DFT results

r2SCAN meta-GGA gives Ru substituting for Si in cubic NiSi2 (space group Fm-3m) (1 in every 16 substituted) a ΔE_sub of 0.6 eV.
optB86b-vdW predicts that Lu substituting for Sn in L12 Ni3Sn (1 in every 8 substituted) (remark: doubtful: it includes the strain energy of another functional's geometry) has a ΔE_sub of -0.4 eV.
r²SCAN+D3(BJ)-ATM gives B substituting for Cu (5-fold site) in mcbirneyite (Cu3O8V2) (1 in every 6 substituted) a ΔE_sub of -3.0 eV.
r²SCAN+rVV10 predicts that P substituting for S (site 1 of 3) in Cd2Zn4S3Se3 (space group P3m1) (1 in 12) has a ΔE_sub of 2.2 eV.
DFT-LDA gives As substituting for Si (site 5 of 13) in monoclinic ordered Sn0.1875Si0.8125 (space group Cm) (1 in every 26 substituted) (remark: doubtful: it includes the strain energy of another functional's geometry) a ΔE_sub of 0.4 eV.
r2SCAN meta-GGA predicts that In substituting for Si (site 6 of 6) in triclinic P2PdSi3 (space group P1) (1 in every 18 substituted) has a ΔE_sub of 1.0 eV.
r²SCAN+SOC gives W substituting for Ir in A15 IrNb3 (1 in every 8 substituted) (remark: doubtful) a ΔE_sub of 1.9 eV.
OFR2 gives Pd substituting for Ag (site 4 of 4) in monoclinic Ag4CdGe2S7 (space group Cc) (1 in every 8 substituted) (remark: doubtful: it includes the strain energy of another functional's geometry) a ΔE_sub of 0.7 eV.
PET-OMat-S (machine-learned potential) predicts that Ru substituting for Ni in delta-Al3Ni2 (space group P-3m1) (1 in every 12 substituted) has a ΔE_sub of 0.6 eV.
r²SCAN+D3(BJ)-ATM predicts that Nb substituting for Ta in tetragonal Cu2Pt9Ta (space group P4/mmm) (1 in every 4 substituted) has a ΔE_sub of 0.2 eV.
r²SCAN+SOC predicts that In substituting for Ag in monoclinic Ag2Ba3Pd7 (space group C2/m) (1 in every 6 substituted) (remark: doubtful: it includes the strain energy of another functional's geometry) has a ΔE_sub of -0.7 eV.
MACE-MPA-0 (machine-learned potential) predicts that Zn substituting for Al in rhombohedral AlLaO3 (1 in every 14 substituted) has a ΔE_sub of 5.1 eV.
MS-B86bl predicts that Mo substituting for Hf (next to 6 N) in tetragonal CHf2N3Nb2 (space group P4/mmm) (1 in every 8 substituted) (remark: doubtful: it includes the strain energy of another functional's geometry) has a ΔE_sub of 3.0 eV.
HSE06 hybrid DFT gives Li substituting for Zn in tetragonal Ag5SbZn (space group P4/mmm) (1 in every 4 substituted) a ΔE_sub of -0.3 eV.
DFT (PBEsol) predicts that Ga substituting for Zn (site 4 of 5) in orthorhombic ordered ZnS0.625Se0.375 (space group Pmm2) (1 in every 16 substituted) has a ΔE_sub of 1.5 eV.
MACE-MPA-0 (machine-learned potential) predicts that Bi substituting for W (site 1 of 2) in hexagonal ordered W0.8Mo0.2N (space group P-6m2) (1 in every 16 substituted) has a ΔE_sub of 3.5 eV.
r²SCAN-L gives W substituting for Ru in tetragonal Al3Ru2 (space group I4/mmm) (1 in every 10 substituted) (remark: doubtful: it includes the strain energy of another functional's geometry) a ΔE_sub of 2.3 eV.
DFT (PBEsol) predicts that Ga substituting for Co in trigonal CoFe2 (space group P-3m1) (1 in every 9 substituted) has a ΔE_sub of -0.6 eV.
OFR2 gives Pd substituting for Pt in hexagonal In2Pt3 (space group P6_3/mmc) (1 in every 24 substituted) (remark: doubtful: it includes the strain energy of another functional's geometry) a ΔE_sub of 0.0 eV.
HSE06 hybrid DFT predicts that Ga substituting for B in MnB2 (space group P6/mmm) (1 in 16) (remark: doubtful: it includes the strain energy of another functional's geometry) has a ΔE_sub of 3.7 eV.
DFT (PBEsol) gives Pt substituting for Fe (12-fold site) in cubic Al8Fe5 (space group I-43m) (1 in every 10 substituted) a ΔE_sub of -0.8 eV.
optB86b-vdW predicts that Bi substituting for As (site 5 of 7) in monoclinic As7Ga6In (space group Cm) (1 in every 21 substituted) (remark: doubtful: it includes the strain energy of another functional's geometry) has a ΔE_sub of 1.0 eV.
DFT (PBEsol) predicts that Zn substituting for Cu in TaCuAl6 (space group P4/mmm) (1 in 4) has a ΔE_sub of 0.4 eV.
HSE06 hybrid DFT predicts that Cl substituting for S (site 4 of 5) in monoclinic Mo2Re2S5Te3 (space group Pm) (1 in every 10 substituted) (remark: doubtful: it includes the strain energy of another functional's geometry) has a ΔE_sub of 0.7 eV.
HSE06 hybrid DFT gives Hg substituting for Zn in orthorhombic Ge2K2O6Zn (space group C222_1) (1 in every 4 substituted) a ΔE_sub of 3.0 eV.
r²SCAN+SOC predicts that Pb substituting for Cu in monoclinic Cu2In2S3Te (space group C2) (1 in every 8 substituted) (remark: doubtful: it includes the strain energy of another functional's geometry) has a ΔE_sub of 1.3 eV.
SevenNet-l3i5 (machine-learned potential) predicts that As substituting for S (next to 1 Sb) in triclinic Ba3Cu2Rb2S10Sb2 (space group P-1) (1 in every 20 substituted) has a ΔE_sub of 1.8 eV.
HSE06 hybrid DFT predicts that Ti substituting for Mg in AlB2-type MgB2 (space group P6/mmm) (1 in 8) has a ΔE_sub of -2.4 eV.
SevenNet-0 (machine-learned potential) predicts that Fe substituting for Pd in hexagonal BCuPd3Sr (space group P6/mmm) (1 in every 18 substituted) has a ΔE_sub of 1.2 eV.
HSE06 hybrid DFT predicts that Pd substituting for Pb in galena (PbS) (space group Fm-3m) (1 in every 16 substituted) (remark: doubtful: it includes the strain energy of another functional's geometry) has a ΔE_sub of 2.6 eV.
SevenNet-l3i5 (machine-learned potential) gives Ag substituting for Pd (site 1 of 5) in tetragonal MnNbPd14 (space group P4/mmm) (1 in every 28 substituted) a ΔE_sub of -0.2 eV.
r2SCAN meta-GGA gives W substituting for Ti in tetragonal Au2Ti (space group I4/mmm) (1 in every 9 substituted) a ΔE_sub of 3.2 eV.